When orthorhombic Al<sub>7</sub>Cu<sub>5</sub>Ca [Imm2, No. 44] is calculated with r2SCAN, the atomic volume is 14.7 Å³ per atom.